At the PET-OMat-S (machine-learned potential) level, Nb2TaP3 [C2/m, monoclinic] shows a lowest optical phonon at the zone centre (negative if imaginary) of 73.09 cm⁻¹.
At the DFT (PBE) level, cubic NiGdSb shows a lowest optical phonon at the zone centre (negative if imaginary) of 151.4 cm⁻¹.
At the DFT (PBEsol) level, Ti2HfBa3O9 [Cmm2, orthorhombic] shows a lowest optical phonon at the zone centre (negative if imaginary) of 89.54 cm⁻¹.
At the MACE-MPA-0+D3(BJ) (machine-learned potential) level, GaLuO3 [P6_3/mmc, hexagonal] (under uniaxial strain of -1.2% in the [1-100] direction) shows a lowest optical phonon at the zone centre (negative if imaginary) of 74.00 cm⁻¹.
According to PET-OMat-S (machine-learned potential), VZrHf2O8 [Cmmm, orthorhombic] has a lowest optical phonon at the zone centre (negative if imaginary) of 78.72 cm⁻¹.
According to DFT (PBE), MoWO6 [Amm2, orthorhombic] has a lowest optical phonon at the zone centre (negative if imaginary) of 81.56 cm⁻¹, a mean electronic relative permittivity of 5.683 and a long-wavelength refractive index (mean over directions) of 2.384.
At the Stillinger-Weber (force field) level, Zn2SeTe [R3m, rhombohedral] shows a lowest optical phonon at the zone centre (negative if imaginary) of 76.19 cm⁻¹.
At the PET-OMat-S+D3(BJ) (machine-learned potential) level, Li2GeO3 [Cmc21] (+1% biaxial strain in the (010) plane, other dimensions held) shows a lowest optical phonon at the zone centre (negative if imaginary) of 151.6 cm⁻¹.
At the DFT (PBEsol) level, VNb [Cmmm, orthorhombic] (sheared by +0.75% between the [100] and [001] axes) shows a lowest optical phonon at the zone centre (negative if imaginary) of 152.4 cm⁻¹.
According to PET-OMat-S (machine-learned potential), VKO2S [P4mm, tetragonal] has a lowest optical phonon at the zone centre (negative if imaginary) of -233.9 cm⁻¹.
According to PET-OMat-S (machine-learned potential), Ni4Pt2PdMn [Pmm2, orthorhombic] has a lowest optical phonon at the zone centre (negative if imaginary) of 88.76 cm⁻¹.
According to DFT (PBE), TaPb2YO6 [Amm2, orthorhombic] (under uniaxial strain of +4.5% in the [010] direction) has a lowest optical phonon at the zone centre (negative if imaginary) of 38.47 cm⁻¹.
According to PET-OMAD-S+D3(BJ) (machine-learned potential), GaScYN3 [P3m1, trigonal] has a lowest optical phonon at the zone centre (negative if imaginary) of 107.1 cm⁻¹.
At the PET-OMat-S (machine-learned potential) level, NaTl-type LiZn [Fd-3m] shows a lowest optical phonon at the zone centre (negative if imaginary) of 139.3 cm⁻¹.
At the DFT (PBEsol) level, wurtzite indium phosphide [P6_3mc, hexagonal] ((0001) plane strained biaxially by -2%) shows a lowest optical phonon at the zone centre (negative if imaginary) of 48.51 cm⁻¹.
At the GFN1-xTB (tight binding) level, In2Ga3P5 [R3m] shows a lowest optical phonon at the zone centre (negative if imaginary) of 37.48 cm⁻¹.